Within r²SCAN+rVV10, two-layer PdS2 (remark: this method failed a lab check: work of separation) is found to have a work of adhesion (Wad) of 0.407 J m-2.

Within r²SCAN+rVV10 with HSE06 band edges, the BaMg2As2(0001) (P-3m1)/HfGeTe4(010) (Cmc21) heterojunction is found to have a valence band step from HfGeTe4 to BaMg2As2 of 0.26 eV and a conduction band step from HfGeTe4 to BaMg2As2 of 1.18 eV.

F-43m GaAs(100) on F-43m BeTe(100), fit 2 was studied in HSE06 hybrid DFT, where its valence band step from BeTe to GaAs equals -0.14 eV.

Within r²SCAN with HSE06 band edges, the Ti2Pd/O-terminated diamond(110) contact (remark: this method failed its lab check) is found to have an electron injection barrier of 2.57 eV and a hole injection barrier of 2.73 eV.

As in place of Ge or Si at the interface of SiO2 on Si0.75Ge0.25(001) (1.66×10¹⁴ per cm²) was studied in HSE06 hybrid DFT (remark: a nearly equal site gives another shift; an idealized interface; this method failed its lab check), where its E(solute at interface) − E(solute in bulk Si0.75Ge0.25) equals 0.11 eV.

ZrSe2/MoSeTe bilayer was studied in r²SCAN+rVV10 with HSE06 band edges (remark: unreliable, as it has next to no gap; this method failed a lab check: barrier for holes), where its valence band step from ZrSe2 to MoSeTe equals 0.796 eV.

In2Se3-tet/WSe2 bilayer was studied in r²SCAN+rVV10, where its binding energy Eb equals 14.55 meV Å⁻², its interlayer separation equals 3.522 Å and its interface dipole Δ equals 0.018 eV.

Within r2SCAN meta-GGA, a Rh3Nb gate electrode on amorphous HfSiO4 (remark: a learned potential made the glass; this method failed a lab check: effective work function on HfO₂) is found to have an effective workfunction Φ_eff of 4.525 eV.

Within r²SCAN+rVV10, a film of SrGa4(112) (I4/mmm) on InGaAs2(100) (P-4m2) [zincblende (110)] (remark: this method failed a lab check: work of separation) is found to have an ideal work of separation (W_sep) of 1.05 J m-2.

an a-SiO2/largely crystalline HfO2 stack with a dipole layer of 50% Ce/50% Y oxide was studied in r²SCAN with HSE06's opening (remark: a learned potential made the glass), where its computed slab band gap equals 2.660 eV.

R-3m Th3N4(0001) on I41/amd BaCu2O2(112) was studied in r²SCAN+rVV10 with HSE06 band edges, where its valence band step from BaCu2O2 to Th3N4 equals 0.93 eV and its conduction band step from BaCu2O2 to Th3N4 equals 0.59 eV.

the interface of C49-TiSi2(010) on Si0.5Ge0.5(001) was studied in HSE06 hybrid DFT (remark: an idealized interface; the same calculation in r2SCAN failed its lab check), where its electron Schottky barrier height equals 0.53 eV and its hole Schottky barrier height equals 0.40 eV.

a film of TiW(100) (Fd-3m) [bcc (100)] on Nb3Si(100) (P42/n) was studied in r²SCAN+rVV10, where its ideal work of separation (W_sep) equals 4.43 J m-2, its shortest interfacial contact distance equals 2.47 Å and its contact potential difference Φ(TiW) − Φ(Nb3Si) equals 0.07 eV.

Within r²SCAN+rVV10, Sb(0001)/V2C(110) is found to have a separation work of 2.57 J m-2, an interfacial work of adhesion (bounded above by 2γ of the metal) of 0.60 J m-2, a wetting angle θ of 0 degrees and an interface spacing of 1.29 Å.

Within r²SCAN+rVV10, a film of NdS2(100) (P21/c) on CaZrO3(010) (Pnma) is found to have an ideal work of separation (W_sep) of 1.39 J m-2, a shortest interfacial contact distance of 2.26 Å and an interface dipole Δ of 1.68 eV.

Fm-3m Co2MnGe(110) on F-43m GaP(110) was studied in r²SCAN+rVV10 with HSE06 band edges (remark: this method failed a lab check: a barrier's change between two metals on one substrate), where its electron injection barrier equals 0.76 eV and its hole injection barrier equals 1.45 eV.

the MgAu/AlN(0001) contact was studied in r2SCAN meta-GGA, where its specific interface energy γi equals 1.80 J m-2.

Within r²SCAN+rVV10, a film of CaIn2P2(10-12) (P63/mmc) on MoO3(100) (Pnma) is found to have an ideal work of separation (W_sep) of 1.05 J m-2, a shortest interfacial contact distance of 1.62 Å and an interface dipole Δ of -1.52 eV.

the Cu/AlGaSb2(110) contact was studied in r2SCAN meta-GGA, where its specific interface energy γi equals 0.83 J m-2.

Within r²SCAN+rVV10, Fm-3m PbS(110) on P2/c ScTaO4(110) is found to have an ideal work of separation (W_sep) of 0.55 J m-2, a shortest interfacial contact distance of 2.38 Å and an interface dipole Δ of -0.11 eV.

a crystalline HfTiC2 gate electrode on amorphous Al2O3 was studied in r²SCAN with HSE06 band edges (remark: a learned potential made the glass; doubtful), where its hole injection barrier equals 3.717 eV.

the GaN–amorphous Hf0.7Ga0.3O1.85 interface was studied in r2SCAN meta-GGA (remark: a learned potential made the glass), where its gate dielectric density equals 7.637 g/cc and its insulator's high-frequency relative permittivity ε∞ equals 3.803.

Within r²SCAN+rVV10, a film of Al(100) (Fm-3m) on CrSi2(10-10) (P6222) is found to have a shortest interfacial contact distance of 2.43 Å.

a film of YSe(100) (Fm-3m) on BaO2(001) (I4/mmm) was studied in r²SCAN+rVV10 (remark: this method failed a lab check: work of separation), where its ideal work of separation (W_sep) equals 3.23 J m-2.

P-31m Ta2N(10-10) on Pbcn BiVO4(010) was studied in r²SCAN+rVV10 (remark: this method failed a lab check: work of separation), where its ideal work of separation (W_sep) equals 2.68 J m-2.

a Fe3Al(110) (Fm-3m)/GaN(110) (F-43m) stack was studied in r²SCAN+rVV10 with HSE06 band edges (remark: this method failed a lab check: a barrier's change between two metals on one substrate), where its electron injection barrier equals 1.03 eV and its hole injection barrier equals 1.98 eV.

Within r²SCAN+rVV10, a film of YSb(100) (Fm-3m) on BaAgP(10-10) (P63/mmc) is found to have a shortest interfacial contact distance of 2.89 Å and an interface dipole Δ of 0.35 eV.

Pnma GeSe(001) on P21/c LaTaO4(001) was studied in r²SCAN+rVV10 with HSE06 band edges, where its valence band step from LaTaO4 to GeSe equals 3.13 eV and its conduction band step from LaTaO4 to GeSe equals -0.54 eV.

Within r²SCAN+rVV10, P4/nmm SnO(001) on Fm-3m PbS(100) is found to have an ideal work of separation (W_sep) of 0.32 J m-2, a shortest interfacial contact distance of 3.54 Å and an interface dipole Δ of -0.09 eV.

a crystalline CrTi gate electrode on amorphous ZrO2 was studied in r2SCAN meta-GGA (remark: a learned potential made the glass), where its vacuum work function of the electrode cleaved from the insulator equals 4.135 eV and its unrelaxed work of adhesion equals 4.277 J m-2.

Co(0001) on ZrO2(100) (polar orthorhombic hafnia structure) was studied in r²SCAN+rVV10, where its interface spacing equals 1.51 Å.

Within r²SCAN+rVV10, two-layer TaRuTe4 (remark: this method failed a lab check: work of separation) is found to have a work of adhesion (Wad) of 0.355 J m-2.